{"compound": "gallium nitride", "system": "vacancy–In defect pair (V(Ga)–In(Ga)), minimum-energy geometry along the jump path", "method": "DFT (PBEsol)", "remark": "a rival form or path lies close; not checked against measurements", "lowest eigenvalue of the elastic dipole tensor in charge state -3, with the Fermi level at the VBM (positive for lattice expansion) [eV]": 10.4, "intermediate principal component of the defect elastic dipole in charge state -3, Fermi energy at the valence-band maximum, positive for a defect that expands the host [eV]": 10.8, "largest principal value of the elastic dipole tensor in charge state -3 with the Fermi level at the VBM (positive for lattice expansion) [eV]": 17.6}
{"compound": "monoclinic hafnium oxide", "system": "vacancy–Mg defect pair (V(O)–Mg(Hf)), lowest-energy configuration for each charge state", "method": "DD-r2SCAN", "remark": "the supercell may bias an open shell's anisotropy; a doubtful electronic state; not checked against measurements", "lowest eigenvalue of the elastic dipole tensor in charge state -1, with the Fermi level at the VBM (positive for lattice expansion) [eV]": -5.6, "intermediate principal component of the defect elastic dipole in charge state -1, Fermi energy at the valence-band maximum, positive for a defect that expands the host [eV]": -2.7, "largest principal value of the elastic dipole tensor in charge state -1 with the Fermi level at the VBM (positive for lattice expansion) [eV]": 3.9}
{"compound": "clean W(110)", "system": "reaction RuO4 → RuO3* + O* (dissociative adsorption), A = 1.13 nm² per surface cell", "method": "r2SCAN+rVV10", "remark": "a structure isn't fully relaxed; other bonds change too; the path was followed in a higher electronic state; the saddle covers only a later part of the step", "ZPVE correction to the barrier height, referenced to the path's starting point [eV]": -0.02}
{"compound": "the reaction CCOH* → CCO* + H* on Cu(111)", "method": "harmonic transition-state theory on RPBE//rev-vdW-DF2", "log10(k_f/s⁻¹) at 200 °C": 7.7, "log10(k_f/s⁻¹) at 300 °C": 8.6, "log10(k_f/s⁻¹) at 400 °C": 9.3, "log₁₀(k_−1/s⁻¹), reverse step, per site with θ = 1 for each reacting adsorbate, T = 300 °C": -2.2}
{"compound": "gaseous MoO2I2", "method": "ωB97X-D3(BJ)", "μ_tot [D]": 1.74}
{"compound": "gaseous Mo(NtBu)2F2⁻", "system": "doublet, anion of: bis(tert-butylimido)difluoromolybdenum", "method": "ωB97X-D3(BJ)", "ZPVE [eV]": 6.982}
{"compound": "titanium nitride", "system": "Ti-site Y (Y(Ti))", "method": "r2SCAN meta-GGA", "remark": "not checked against measurements", "defect relaxation volume [Å^3]": 9.5, "slope of the defect formation energy versus biaxial strain in the (001) plane (tensile positive) [meV/%]": -274, "∂E_form/∂ε for [100] uniaxial loading with free lateral relaxation, tensile strain positive [meV/%]": -113}
{"compound": "α-quartz silica", "system": "vacancy–P defect pair (V(Si)–P(Si)), charge 0, spin 1/2, about C1 symmetry, nucleus: Si with 4 O at 1.61 to 1.62 Å, 3.11 Å from the atom with the most spin", "method": "DD-PBE0 on HSE06 geometries", "remark": "the isotropic part lacks core polarization", "A_iso(²⁹Si) [MHz]": 0.04, "²⁹Si anisotropic HFCC A_aniso (A∥ = A_iso + 2A_aniso) [MHz]": -0.43}
{"compound": "V_O with 2 added F near the a-HfO2/a-InGa3Zn2O8 interface", "system": "within non-crystalline InGa3Zn2O8, 1.4 Å from interface no. 1", "method": "HISS", "remark": "one site in one model; includes a wider rearrangement of the stack; a lower structure may be missing; not checked against measurements", "energy required to remove 2 F as free atoms, with E_F at the VBM of amorphous InGa3Zn2O8 [eV]": 1.33, "energy required to remove 2 F as free atoms, with E_F at the mid-gap of amorphous InGa3Zn2O8 [eV]": 5.14}
{"compound": "Al(N(CH3)2)3 adsorbed on Al-terminated γ-TiAl(110)", "method": "detailed balance with unit sticking on optB88-vdW//rev-vdW-DF2", "remark": "the same calculation in rev-vdW-DF2 missed its lab check on binding energies", "lg(k_des/s⁻¹) at T = 200 °C": -8.8, "lg(k_des/s⁻¹) at T = 300 °C": -3.9, "lg(k_des/s⁻¹) at T = 400 °C": -0.4}
{"compound": "ruthenium aluminide", "space_group": "Pm-3m", "system": "migration of the H interstitial", "method": "r2SCAN meta-GGA", "remark": "not checked against measurements", "classical energy barrier to three-dimensional migration (no ZPE) [eV]": 0.19, "3D migration energy barrier E_m with zero-point correction [eV]": 0.13}
{"compound": "amorphous TiO2 with 4.1 OH per 100 Å² of surface", "system": "reaction O-H* + Mo(cht)(CO)3 → O-Mo(CO)3(cht·H)* (Mo(cht)(CO)3 = tricarbonyl(cycloheptatriene)molybdenum), 1.46 nm² supercell, gas pressure 10 Pa", "method": "transition-state theory on HSE06-D3(BJ)//r2SCAN+rVV10", "remark": "r2SCAN+rVV10 missed its lab check on sticking probabilities; one patch of a glass that a learned potential made; the product can fall back, so it assumes a further step that takes 1 s", "log10 of the net turnover frequency in s⁻¹ at 150 °C, neglecting competing reactions": -4.6, "log10 of the net turnover frequency in s⁻¹ at 250 °C, neglecting competing reactions": -6.6, "log10 of the net turnover frequency in s⁻¹ at 350 °C, neglecting competing reactions": -8.0, "log10 of the net turnover frequency in s⁻¹ at 450 °C, neglecting competing reactions": -9.0}
{"compound": "the gas-phase reaction Hf(tBu)(OMe)3 → HfH(OMe)3 + Me2C=CH2", "method": "ωB97M(2)//PBE0-D3(BJ)", "remark": "not checked against measurements", "ΔH‡ (298 K), one step [kJ mol⁻¹]": 153.4}
{"compound": "amorphous In-Ga-Zn oxide (In:Ga:Zn = 2:1:1)", "system": "O atom (bonded to 1 In, 1 Ga and 1 Zn; 3.40 Å from the defect) at an O vacancy holding one H (charge -1; as H on metal; the missing O was bonded to 1 In, 1 Ga and 1 Zn; nearest metals In at 2.2 Å, In at 2.6 Å, Ga at 3.3 Å, Zn at 3.6 Å and Ga at 3.8 Å)", "method": "r2SCAN meta-GGA", "remark": "not checked against measurements; a learned potential made the glass; it may ionize in a larger cell; metals trap two of the electrons, and in HSE06 such forms are almost never as stable as charge +1; includes a lasting rearrangement of the glass; without the cell's charged background, about 0.2 eV higher per unit of positive charge; with the core hole its sign may differ", "initial-state chemical shift of the O 1s binding energy from its mean in the defect-free film [eV]": -0.58, "initial-state O 1s core-level shift (CLS) from the same atom's binding energy in the pristine structure [eV]": -0.52}
{"compound": "gas-phase proton-transfer reaction SiH3N(CH3)2 + CH3OH → SiH3OCH3 + HN(CH3)2", "method": "ωB97X-D3(BJ)", "bond length r(Si–N) (reactant 1, reacting bond) [Å]": 1.72, "BO_Mayer(Si–N) of the reacting bond in reactant 1": 1.11, "Hirshfeld stockholder charge of the first reactant's silicon atom [e]": 0.34, "reacting H-O bond distance in reactant 2 [Å]": 0.96, "BO_Mayer(H–O) of the reacting bond in reactant 2": 0.98}
{"compound": "β-silicon nitride", "system": "Si-site B (B(Si)), charge 0, Cs symmetry, local vibrational mode: the 2nd highest of 2, in a phonon gap", "method": "RPBE at r2SCAN's lattice", "remark": "its lab check passed, but had no case like this", "harmonic wavenumber for a supercell of 84 lattice sites with single-k-point sampling [1/cm]": 818}
{"compound": "gaseous ZrF4(NMe3)⁺", "system": "doublet, in loosely held pieces, cation of: tetrafluoro(trimethylamine)zirconium", "method": "ωB97X-D3(BJ)", "net Hirshfeld charge on the Zr atom [e]": 1.08, "minimum Hirshfeld charge on a single F atom [e]": -0.28, "max. Hirshfeld charge on one F atom [e]": -0.25, "net Hirshfeld spin population at the Zr site": 0.00, "spin population (Hirshfeld) of each fluorine atom": 0.00}
{"compound": "HF adsorbed on fluorinated bixbyite In2O3(111), with 10.1 F per nm²", "system": "coverage 0.56 per nm², intact", "method": "r2SCAN+rVV10", "remark": "not checked against measurements; one of several forms of this termination", "adsorption energy E_ads (negative = exothermic) [eV]": -1.19}
{"compound": "atomic O adsorbed on diamond(100)-(2×1), with one H on each dimer atom", "system": "coverage 0.99 per nm², reacted: OH (with H from the surface, on C)", "method": "RPBE-D3//r2SCAN+rVV10", "remark": "not checked against measurements", "energy of reactive adsorption from the gas phase, negative for exothermic adsorption [eV]": -4.38, "reactive adsorption energy (against half a free O2 molecule) [eV]": -1.49}
{"compound": "amorphous 1:1:2 indium-gallium-zinc oxide", "system": "Ga atom (bonded to 4 O; 3.97 Å from the defect) at an O vacancy (charge +2; the missing O was bonded to 2 In and 2 Zn; nearest metals Zn at 1.7 Å, In at 2.6 Å, Ga at 3.0 Å, Zn at 3.1 Å and Zn at 3.2 Å)", "method": "r2SCAN meta-GGA", "remark": "such values missed their lab check; a learned potential made the glass; includes a lasting rearrangement of the glass; the sign means little, as η is near 1", "C_Q (e²qQ/h) of ⁷¹Ga [MHz]": 10.2, "quadrupolar asymmetry parameter η_Q": 0.91}
{"compound": "amorphous 3:1:2 indium-gallium-zinc oxide", "system": "O atom (bonded to 2 In and 2 Zn at 1.96 to 2.22 Å), quenched structure 4, no defects", "method": "r2SCAN meta-GGA", "remark": "such values missed their lab check; a learned potential made the glass", "NQCC C_Q for ¹⁷O [MHz]": -1.28, "quadrupolar asymmetry parameter η_Q": 0.41}
{"compound": "the reaction chd* → cyclo[CH2CHCHCHCHCH]* + H* on Ru(0001)", "system": "chd: 1,3-cyclohexadiene", "method": "r2SCAN+rVV10//rev-vdW-DF2", "remark": "the same calculation in rev-vdW-DF2 missed its lab check", "E_a from the adsorbed reactant [eV]": 0.02, "transition-state energy relative to the gas-phase reactant [eV]": -2.87}
{"compound": "gaseous SbOF⁻", "system": "doublet, anion of: fluorooxoantimony", "method": "ωB97X-D3(BJ)", "ZPVE [eV]": 0.094}
{"compound": "sinoite (disilicon dinitride oxide)", "system": "vacancy–Al defect pair (V(O)–Al(Si)), in the q = -1 charge state", "method": "r2SCAN meta-GGA", "remark": "such values missed their lab check", "initial-state N 1s core-level binding energy shift relative to the pristine crystal for an atom 3.4 Å from the defect center [eV]": -0.66}